Simulation summary

At the PBEsol level, the Σ7 (321)[-111] symmetric tilt grain boundary in bcc W (pulled along its normal at 0 K with the lateral lattice held, 60-site bicrystal 5.5 Å across at its narrowest with boundaries 13 Å apart, 520 eV cutoff, strain counted from the clean bicrystal's length, tension positive) (remark: not fully relaxed) shows a normal stress at 15% elongation of 16.8 GPa and a normal stress at 18% elongation of 18.4 GPa.

According to ωB97M-V/C-PCM//B3LYP-D4, the cleavage of the Ge–Ge bond in Ge(GeH3)(OH)2-GeH3 (Ge cluster model) by F⁻ in aqueous solution (1 further explicit water, etchant at 1 mol/L, associative path) (remark: this method missed its lab check; with so few waters the barrier may be far off; ωB97M-V's barriers for Ge and SiGe are far above those from measured etch rates) has a Gibbs energy of activation at 25 °C taken as the largest increase from the reactants or any preceding minimum of 78.5 kJ mol⁻¹ and a decadic logarithm of the Eyring–Polanyi rate per bond in s⁻¹ at 25 °C with etchant at 1 mol dm⁻³ of -1.0.

At the DD-PBE0 on HSE06 geometries level, the Zr-S pair (Zr_Al–S_N) in AlN (aluminum nitride) (charge -1, spin 1/2, about C1 symmetry, nucleus: Zr with 4 N at 2.13 to 2.50 Å and 1 S at 2.42 Å, part of the defect and with the most spin) (remark: hardly checked against measurements for such a metal; the ground state is unsure; much of the isotropic part may be the PAW potential's error; the isotropic part is numerically unsure by about 3 MHz; the orbital term is left out, and may be large; the isotropic part lacks core polarization) shows an isotropic hyperfine parameter a for zirconium-91 of 73.1 MHz.

According to PBEsol on r2SCAN geometries, one impact of a neutral 50 eV Ar atom on β-phase Si3N4(0001) bearing NH2 and NH at 6.0 and 6.0 per nm², after addition of HCl at 2.7 per nm² (incident along the normal, on a line that passes 1.67 Å from Cl 1.9 Å above the top and 1.51 Å from H 0.5 Å above the top, slab at 0 K, at the moment of the greatest force on the projectile) (remark: not checked against measurements; one trajectory, not a mean) has an E_pot − E_pot(slab at rest, projectile at ∞) of 11.60 eV.

At the r2SCAN level, Si-site K in 4H-silicon carbide in P63mc (4H polytype, quasi-cubic (k) Si site, charge +1, 2 unpaired electrons) shows a smallest eigenvalue of the on-site force-constant matrix of K of 9.7 eV/Å², an on-site IFC of K (intermediate axis) of 9.7 eV/Å² and an on-site spring constant k_max of potassium in the direction of greatest stiffness of 10.2 eV/Å².

According to RPBE ΔSCF on r2SCAN+rVV10 geometries, a surface N atom (bonded to 3 Ti, and to Al of the adsorbate; level with the adsorbate-free surface's top heavy atom) beside the adsorbed product of the step N-H* + AlMe3 → N-AlMe2* + CH4 on (111) face of TiN with NH filling all positions of the missing next nitrogen layer (coverage 1.08 per nm²) (remark: its lab check passed, but had no case like this; an idealized termination; the product may have lower forms) has a BE(N 1s) relative to the Fermi edge with single-line experimental calibration of 395.90 eV and a N 1s chemical shift referenced to the substrate's own N 1s line of -1.32 eV.

At the BEEF-vdW on rev-vdW-DF2 geometries level, an ordered monolayer of the amine C4H11N (R-NH2 → RNH2*, R = butyl) on unmodified rhenium (0001) (5.08 molecules per nm², 1 per cell) (remark: not checked against measurements) shows a SAM formation energy per molecule vs the unfunctionalized surface and gas-phase precursor (negative if exothermic) of -0.78 eV and a work function of the bare surface of 5.22 eV.

According to RPBE//r2SCAN+rVV10, the ligand transfer F* + Sn(CH3)4 → CH3* + SnF(CH3)3, which hands CH3 to a top Zn atom (originally bonded to 4 F and 1 O) on fluorinated wurtzite ZnO(10-10), with 11.9 F per nm² (1.34 nm² cell) (remark: r2SCAN+rVV10 missed its lab check on barriers; the surface is metastable, as it has a lower form) has an activation barrier relative to the adsorbed state of 1.20 eV, a relative energy of the transition state, with the separated reactants as zero of 1.68 eV and a reverse reaction barrier with the products still adsorbed of 0.99 eV.

At the rev-vdW-DF2 level, the band of the C-C stretch of CH bonded to two C and Ir (mixed with the bend of CH bonded to two C and Ir; the 2nd highest in wavenumber of 3 such; one mode per cell) at the reacting site after the step RuCp2 → Ru(C5H5)* + C5H5* on bare Ir(111) (1.0 nm² cell) (remark: not checked against measurements; the product may have lower forms) shows an infrared band strength per cell for out-of-plane polarisation of 0.0 km/mol.

At the r2SCAN with half a core hole level, an O atom (neighbours Ga at 1.82 Å (which has 4 O), Zn at 1.95 Å (4 O), Ga at 2.01 Å (4 O); 2.88 Å from the defect) at an O vacancy (charge 0; the missing O was bonded to 3 Ga; nearest metals Ga at 1.5 Å, Ga at 1.5 Å, Ga at 2.0 Å, Ga at 3.2 Å and Zn at 3.3 Å) in non-crystalline Ga-Zn oxide of metal composition Ga:Zn = 5:1 (1 eV broadening, energy scale calibrated to ZnO's measured peak) (remark: not checked against measurements; a learned potential made the glass) shows a X-ray absorption cross-section σ at O K-edge peak 1 of 2 of 1.36 Mb and an O K-edge XAS intensity at the top of peak 2 of 2 (as a cross section) of 0.91 Mb.

According to ωB97M-V/C-PCM//B3LYP-D4, the aqueous cleavage of the Si-O bond of Si(CH2CH2CF3)(CH3)2-OSiH3 (a cluster model of a silylated oxide or low-k film) by HF (3 further explicit waters, etchant at 1 mol/L, associative path) (remark: this method missed its lab check; the change with temperature is unreliable) has a decadic logarithm of the Eyring–Polanyi rate per bond in s⁻¹ at 80 °C with etchant at 1 mol dm⁻³ of -6.7.

According to LAK with a full core hole on r2SCAN geometries, an O atom (neighbours Zn at 1.99 Å (which has 4 O), In at 2.03 Å (4 O), In at 2.09 Å (6 O)) in amorphous InGaZnO4 (cooled at 270 K/ps) (defect-free, quenched sample 7, 1 eV broadening, energy scale calibrated to ZnO's measured peak) (remark: not checked against measurements; a learned potential made the glass) has a X-ray absorption cross-section σ at O K-edge peak 1 of 3 of 0.73 Mb, an O K-edge XAS intensity at the top of peak 2 of 3 (as a cross section) of 0.96 Mb and an O K-edge XANES peak cross-section (peak 3 of 3) of 0.72 Mb.

At the rev-vdW-DF2//r2SCAN+rVV10 level, SiH(NMe2)3 adsorbed on amorphous HfO2 with 6.7 F per nm² (coverage 0.84 per nm², intact) (remark: not checked against measurements; one small patch, and a learned potential made the glass; the surface is metastable, as it has a lower form) shows an Ead (negative values indicate attraction to the surface) of -1.65 eV.

At the r2SCAN+rVV10//rev-vdW-DF2 level, the reaction Ti(CH3)Cl3* + SiI3* → Ti(CH3)Cl2* + SiClI3* on Si/Ti-terminated C54-TiSi2(131) (axes a < b < c) (remark: the same calculation in rev-vdW-DF2 missed its lab check; the barrier may be far too high, as the top wasn't joined to the reactant; no saddle, as the path falls straight to the products; a reactant or product has no intact minimum) shows an energy of the highest point on the proposed path relative to the reactants adsorbed separately of 2.05 eV.

At the r2SCAN ΔSCF level, an O atom (neighbours Zn at 1.96 Å (which has 4 O), Zn at 1.99 Å (4 O), In at 2.17 Å (6 O), In at 2.21 Å (5 O); 2.61 Å from the defect) at interstitial H (charge -1; as H on metal; nearest metals Zn at 1.8 Å, In at 2.0 Å, Zn at 2.8 Å, Zn at 3.0 Å and In at 3.0 Å) in amorphous In-Zn oxide (In:Zn = 1:2) (remark: not checked against measurements; a learned potential made the glass; usually not the lowest form at this charge; without the cell's charged background, about 0.2 eV higher per unit of positive charge) shows a ΔBE(O 1s) relative to the O mean in the defect-free film of -0.55 eV.

At the HSE06-D3(BJ)//r2SCAN+rVV10 level, the reaction Al(CH3COO)* + 2 F* → AlF2(CH3COO)(g) at the added Al atom (originally bonded to 5 F) on α-AlF3(01-12) with one added AlF3 unit (1.92 nm² cell) (remark: not checked against measurements; a state may be metastable) shows a desorption energy of the volatile etch product of 3.20 eV.

At the r2SCAN level, the N-Li pair (N_O–Li_Mg) in MgO (magnesium oxide) (in its lowest form at each charge) (remark: not checked against measurements) shows a trap level Et − Ev (3+/0) of 0.27 eV, a pressure coefficient of ε(+3/0) − EV of -28 meV/GPa and a shift per unit pressure of the (+3/0) trap depth measured from the conduction band edge, EC − ET of 89 meV/GPa.

At the HSE06 level, C on O's site in HfZrO4 in Pc (on the O site with 2 Hf + 2 Zr neighbours at a mean 2.19 Å, net spin 1 μB at charge +5 and 0 μB at charge +4) (remark: it has rearranged away from the named sites; one charge is never the lowest (negative U); an unsure charge correction; a lower structure may be missing; such energies were too low in their lab check) shows a vertical transition energy for radiative electron capture, initial charge state +5 of 2.25 eV and a vertical optical transition energy for electron ionization at q = +4 of 5.37 eV.

At the rev-vdW-DF2//r2SCAN+rVV10 level, the reaction Co(C5H5)(CO)* → Co(C5H5)* + CO* (further dissociation; following CoCp(CO)2 → Co(C5H5)(CO)* + CO*; the grafted Co is bonded to three Pt of the surface) on uncovered Pt(111) surface (1.07 nm² cell) (remark: not checked against measurements; its electronic state is in doubt) shows an Ea (relative to the path's starting point) of 0.36 eV and a reverse barrier of 0.60 eV.

According to ωB97M-V with measured sublimation enthalpies and rev-vdW-DF2's formation energy of the solid, the reaction RuCp2(g) + 17/7 Al(CH3)3(g) → RuAl(s) + 10/7 Al(CH3)2Cp(g) + CpH(g) + 1/2 H2(g) + 16/7 CH4(g) (remark: this method missed its lab check) has a 298 K reaction enthalpy of -1.73 eV.

At the ωB97M-V/SMD//B3LYP-D4 level, the third transition state in the aqueous cleavage of the Si-H bond of Si(OH)3-H by acid hydrolysis with H3O⁺ (3 further explicit waters, etchant at 1 mol/L, associative path; at this point: Si-H breaks and 2 H transfers) shows a WBI of the Si–H bond to the leaving group of 0.35, an IAO partial charge of the central Si of 1.82 e and a net atomic charge of the leaving H from IAO population analysis of -0.24 e.

At the rev-vdW-DF2 level, N occupying a subsurface interstitial site under the tetragonal MoSi2(110) surface with mixed Mo/Si termination (the most weakly bound atom of an adsorbed layer of 9.3 N atoms/nm² (5 per cell), with the others left on the surface, most stable site up to 2.15 Å deep) (remark: the layer reconstructs the surface, and other reconstructions may be lower; a whole plane shifted sideways, so it may depend on the slab's size) shows a height of the nitrogen atom over the uppermost atoms of the pristine surface of -0.20 angstrom, a N–Si nearest-neighbour distance of 1.81 angstrom, a N–Mo nearest-neighbour distance of 2.15 angstrom, a shortest distance from this nitrogen atom to another nitrogen atom of the layer of 2.48 angstrom and a Bader charge on N of -1.87 e.

According to rev-vdW-DF2, an ordered monolayer of the carboxylic acid C13H26O2 (R-COOH → RCOO* + ½ H2, R = dodecyl) on adsorbate-free TiC(100) (4.29 molecules per nm², 2 per cell) (remark: this kind of calculation missed its lab check; such tilts were far too large) has an average tilt of the tails away from the perpendicular to the surface of 39 deg.

According to RPBE//r2SCAN+rVV10, the etch step (*O)SiF3 + HF(g) + NH3(g) → *OH + NH3(g) + SiF4(g) (HF breaking the last Si-O back bond, with NH3 as the proton's relay; once the site has reacted with 2 HF) on α-quartz SiO2(10-10) with 7.6 vicinal silanols per 100 Å² (1.31 nm² cell) (remark: not checked against measurements; a proton is already shared or passed in the adsorbed state) has a coadsorption energy E_coads of both reactant molecules (negative = bound) of -0.86 eV.